## SnW2S3Se3 [Cm, no. 8], (001) plane strained biaxially by -1.6%
TASK results
computed E_g: 0.69 eV

## Ni2Ir2V [C2/m, no. 12]
DFT (PBEsol) results
computed E_g: 0.00 eV

## Al2S2Se [Imm2], on the lattice of Ga2S2Se
hybrid DFT (HSE06) results
computed E_g: 2.17 eV

## ZnSrBaB2O6 [Cm, no. 8]
DFT (PBEsol) results
computed E_g: 3.74 eV